- Ca2ClFAt2 (#115): HSE06+D3 (remark: doubtful: the cell and its end members may not have kept one structure) CaFAt–CaClAt mixing energy (P4/nmm endmembers as reference) 92.47 meV/atom